Computed values

tetragonal ordered Cd$_{0.5}$Zn$_{0.5}$Te (P-4m2), (100) slab
functional: DFT-r2SCAN
surface energy: 0.3 J m-2

orthorhombic BeIn$_2$O$_4$ (Pnma), (110) slab
functional: DFT-r2SCAN
surface energy: 1.5 J m-2

orthorhombic lanthanum oxyfluoride (Pnma), (001) slab
functional: DFT-r2SCAN
surface energy: 0.9 J m-2

rhombohedral HNSi (R3m)
functional: r2SCAN+rVV10
net magnetization: 0.0 μ_B/atom

monoclinic GaMg$_8$Se$_{12}$Zn$_3$ (Cm), (010) slab
functional: DFT-r2SCAN
surface energy: 0.5 J m-2

triclinic ordered SbSiAs$_4$Te$_{1.5}$Se$_{1.5}$ (P1)
functional: r2SCAN+rVV10
theoretical density: 4.83 g/cc
cohesive energy of the solid: 3.19 eV/atom

triclinic Nb$_{20}$S$_{40}$Sc$_2$Ta (P-1)
functional: DFT (LDA)
theoretical density: 4.95 g/cc
formation energy with respect to competing phases: 13 meV/atom
density of states at the Fermi energy: 0.45 per eV per atom

trigonal chromium ditelluride (P-3m1)
functional: r2SCAN+rVV10
remark: the magnetic order is undecided
net magnetization: 0.0 μ_B/atom
measured: CrTe2 (1T, P-3m1): saturation moment per atom 1 μB (film, 5 K, approximate, 7 monolayers thick, MBE-grown, XMCD)